ωB97M-V/SMD//B3LYP-D4 gives the second transition state in the aqueous cleavage of the Hf-O bond of HfF3-OSi(OH)3 (a cluster model of Hf silicate) by HF (3 further explicit waters, etchant at 1 mol/L, a path on which the metal first binds the new group; at this point: H transfer) a Hf-O Wiberg bond order (bond to the leaving group) of 0.40.

ωB97M-V/SMD//B3LYP-D4 predicts that the second transition state in the aqueous cleavage of the Hf-O bond of Hf(OSiH3)2(OH)-OSiH3 (a cluster model of a silicate of Hf) by HF (3 further explicit waters, etchant at 1 mol/L, a path on which the metal first binds the new group; at this point: 3 H transfers) has a Hf-O Wiberg bond order (bond to the leaving group) of 0.52, a net atomic charge of the hafnium centre from intrinsic atomic orbitals of 1.72 e and an IAO charge on the leaving O of -0.97 e.